underdense amorphous InGaZnO$_4$ of density 5.24 g/cm³, O atom (bonded to 3 In and 1 Zn; 3.11 Å from the defect) at interstitial H (charge -1; as a hydroxyl; nearest metals Zn at 2.3 Å, Zn at 2.6 Å, In at 2.9 Å, In at 3.0 Å and In at 3.3 Å) | HSE06 on r²SCAN geometries (remark: such values missed their lab check; a learned potential made the glass; metals trap two of the electrons, and in HSE06 such forms are almost never as stable as charge +1) | electric quadrupole coupling constant C_Q of the O-17 nucleus -1.24 MHz